Simulation summary

With r²SCAN+rVV10, we obtain for w-Zn$_{0.67}$Mg$_{0.33}$O with Li at 8.33% of the metal sites and charge-balancing vacancies at 4.17% of the O sites (stress-free, one quasi-random Zn28Mg16Li4O46 cell, uniform polarization reversal through the layered hexagonal structure) a volume per cation site at the transition state of 22.72 Å^3, a ratio of lattice constants c/a at the transition state of 1.358 and a computed band-gap energy (at the transition state) of 1.85 eV. Calculations on Hf$_{0.5}$Zr$_{0.5}$O$_2$:Ba (Pca2₁, 3.12% cation-site substitution, 1.56% of O sites vacant for charge balance) ((111) film at +2% biaxial strain, one quasi-random Zr16Hf15BaO63 cell, uniform polarization reversal with the polar and spacer layers swapping roles) with r²SCAN+rVV10 (remark: another path to the same state is lower) yield a volume per cation site at the transition state of 36.00 Å^3 and a computed band-gap energy (at the transition state) of 4.37 eV. With r²SCAN+rVV10, we obtain for polar orthorhombic (Pca21) ZrO2 with Se on 1.56% of the anion sites (stress-free, Zr32O63Se cell, uniform polarization reversal through the tetragonal structure) (remark: the tetragonal structure is distorted) a volume per cation site at the transition state of 34.71 Å^3 and a computed band-gap energy (at the transition state) of 3.53 eV. With r²SCAN+rVV10, we obtain for polar orthorhombic (Pca21) ZrO$_2$ with Sr on 6.25% of the cation sites and Nb on 12.5% of the cation sites (stress-free, one quasi-random Zr26Nb4Sr2O64 cell, uniform polarization reversal with oxygen crossing the cation planes, through Pbcm) a volume per cation site at the transition state of 33.65 Å^3 and a computed band-gap energy (at the transition state) of 3.04 eV. With r²SCAN+rVV10, we obtain for polar o-ZrO$_2$ co-doped with cation-site Gd (12.5%) and anion-site F (6.25%) (stress-free, one quasi-random Zr28Gd4O60F4 cell, uniform polarization reversal with oxygen crossing the cation planes, through Pbcm) (remark: 4f levels left out) a volume per cation site at the transition state of 34.17 Å^3 and a computed band-gap energy (at the transition state) of 4.35 eV. With r²SCAN+rVV10, we obtain for the antipolar Pbca phase of ZrO$_2$ with 3.12% of anion sites occupied by N and 1.56% of O sites left vacant for charge compensation (clamped to the polar phase's (111) plane at -2% biaxial strain, in its own lowest orientation, Zr32O61N2 cell) a unit-cell volume per cation site of 33.13 Å^3 and an average in-plane normal stress, (σ$_1$ + σ$_2$)/2, tension positive of -7.5 GPa. With r²SCAN+rVV10, we obtain for zinc blende AlN with Mg on 25% of the cation sites and V on 12.5% of the cation sites (stress-free, one quasi-random Al30Mg12V6N48 cell) a unit-cell volume per cation site of 22.11 Å^3. Calculations on polar orthorhombic (Pca21) HfO$_2$ with Mg on 6.25% of the cation sites and Nb on 12.5% of the cation sites (stress-free, one quasi-random Hf26Nb4Mg2O64 cell, uniform polarization reversal through the tetragonal structure) with r²SCAN+rVV10 (remark: the tetragonal structure is distorted) yield a volume per cation site at the transition state of 33.06 Å^3 and a computed band-gap energy (at the transition state) of 3.39 eV. Calculations on Li-doped ZnO in the planar-constrained layered hexagonal phase (8.33% cation substitution, compensating vacancies at 4.17% of O sites) (stress-free, one quasi-random Zn44Li4O46 cell) with r²SCAN+rVV10 yield a unit-cell volume per cation site of 22.23 Å^3 and a c-to-a ratio of 1.279. With r²SCAN+rVV10, we obtain for zinc blende BeO with Zn on 50% of the cation sites (stress-free, one quasi-random Be24Zn24O48 cell) a unit-cell volume per cation site of 18.04 Å^3. With r²SCAN+rVV10, we obtain for wurtzite AlN with Zr on 6.25% of the cation sites and compensating vacancies on 2.08% of the cation sites ((0001) film at +1% biaxial strain, one quasi-random Al44Zr3N48 cell, lowest unconstrained path found for polarization reversal in 48 formula units) a volume per cation site at the transition state of 21.66 Å^3, a ratio of lattice constants c/a at the transition state of 1.554 and a computed band-gap energy (at the transition state) of 2.66 eV. Calculations on polar orthorhombic (Pca21) HfO$_2$ with La on 6.25% of the cation sites and Ta on 6.25% of the cation sites ((001) film at +2% biaxial strain, one quasi-random Hf28La2Ta2O64 cell, uniform polarization reversal through the tetragonal structure) with r²SCAN+rVV10 (remark: the tetragonal structure is no minimum here, so the path may pass by others) yield a volume per cation site at the transition state of 34.90 Å^3 and a computed band-gap energy (at the transition state) of 4.42 eV. With r²SCAN+rVV10, we obtain for Ce:ZrO$_2$ in the antipolar Pbca phase, 6.25 cation% Ce (clamped to the polar phase's (001) plane at +2% biaxial strain, in its own lowest orientation, one quasi-random Zr30Ce2O64 cell) a unit-cell volume per cation site of 34.84 Å^3 and an average in-plane normal stress, (σ$_1$ + σ$_2$)/2, tension positive of 7.2 GPa. With r²SCAN+rVV10, we obtain for wurtzite-structure AlN containing 16.7 at.% indium and 16.7 at.% yttrium relative to total cations (stress-free, one quasi-random Al32In8Y8N48 cell, lowest unconstrained path found for polarization reversal in 48 formula units) a volume per cation site at the transition state of 25.05 Å^3, a ratio of lattice constants c/a at the transition state of 1.617 and a computed band-gap energy (at the transition state) of 2.57 eV. Calculations on antipolar o-Hf$_{0.5}$Zr$_{0.5}$O$_2$ (Pbca) with 6.25% Ca cation substitution compensated by 3.12% vacancies on the O sublattice (clamped to the polar phase's (111) plane at +2% biaxial strain, in its own lowest orientation, one quasi-random Hf15Zr15Ca2O62 cell) with r²SCAN+rVV10 yield a unit-cell volume per cation site of 34.46 Å^3 and an average in-plane normal stress, (σ$_1$ + σ$_2$)/2, tension positive of 7.2 GPa. Calculations on wurtzite-structure Al$_{0.67}$Sc$_{0.33}$N containing 2.08 at.% calcium and 2.08 at.% silicon relative to total cations (stress-free, one quasi-random Al30Sc16SiCaN48 cell, lowest unconstrained path found for polarization reversal in 48 formula units) with r²SCAN+rVV10 yield a volume per cation site at the transition state of 23.45 Å^3, a ratio of lattice constants c/a at the transition state of 1.518 and a computed band-gap energy (at the transition state) of 3.25 eV. With r²SCAN+rVV10, we obtain for polar orthorhombic (Pca21) Hf0.25Zr0.75O2 with Ge on 3.12% of the cation sites (stress-free, one quasi-random Zr24Hf7GeO64 cell, uniform polarization reversal with the polar and spacer layers swapping roles) (remark: another path to the same state is lower) a volume per cation site at the transition state of 35.88 Å^3 and a computed band-gap energy (at the transition state) of 4.68 eV. Calculations on polar orthorhombic (Pca21) Hf$_{0.5}$Zr$_{0.5}$O$_2$ with La on 3.12% of the cation sites and P on 3.12% of the cation sites (stress-free, one quasi-random Hf15Zr15LaPO64 cell, uniform polarization reversal through the tetragonal structure) with r²SCAN+rVV10 yield a volume per cation site at the transition state of 34.13 Å^3 and a computed band-gap energy (at the transition state) of 4.50 eV. With r²SCAN+rVV10, we obtain for the polar Pca2₁ phase of Hf$_{0.5}$Zr$_{0.5}$O$_2$ with 12.5 cat.% Ti ((111) film at 0% biaxial strain, one quasi-random Hf14Zr14Ti4O64 cell, lowest unconstrained path found for polarization reversal in 32 formula units) a volume per cation site at the transition state of 33.34 Å^3 and a computed band-gap energy (at the transition state) of 3.68 eV. With r²SCAN+rVV10, we obtain for rs-Zn$_{0.67}$Mg$_{0.33}$O with 12.5% Sc and 6.25% charge-compensating vacancies on the cation sites (stress-free, one quasi-random Zn23Mg16Sc6O48 cell) a unit-cell volume per cation site of 19.36 Å^3. With r²SCAN+rVV10, we obtain for polar orthorhombic (Pca21) HfO$_2$ with Si on 6.25% of the cation sites and Ti on 6.25% of the cation sites (stress-free, one quasi-random Hf28Si2Ti2O64 cell) (remark: the polar phase is strongly distorted) a unit-cell volume per cation site of 33.05 Å^3 and a mean polar displacement of the anions from their fluorite sites of 0.155 Å. Calculations on HfO$_2$:Gd (Pca2₁, 6.25% cation-site substitution, 1.56% of O sites vacant for charge balance) ((001) film at -1% biaxial strain, one quasi-random Hf30Gd2O63 cell, uniform polarization reversal with the polar and spacer layers swapping roles) with r²SCAN+rVV10 (remark: 4f levels left out) yield a volume per cation site at the transition state of 33.09 Å^3 and a computed band-gap energy (at the transition state) of 4.18 eV. Calculations on beryllium and titanium co-doped GaN, hexagonal BN-like polymorph with planarity enforced, 8.33% and 8.33% of cation sites respectively (stress-free, one quasi-random Ga40Be4Ti4N48 cell) with r²SCAN+rVV10 yield a unit-cell volume per cation site of 21.80 Å^3 and a c-to-a ratio of 1.439. Calculations on vacancy-compensated P42/nmc HfO$_2$ with 12.5 cation% La and 3.12% of the O sites empty (dopants filling adjacent cation layers in sequence, layer normal along c of the polar phase) (stress-free, Hf28La4O62 cell) with r²SCAN+rVV10 (remark: the tetragonal cell is distorted, and is tetragonal only on average) yield a unit-cell volume per cation site of 34.25 Å^3.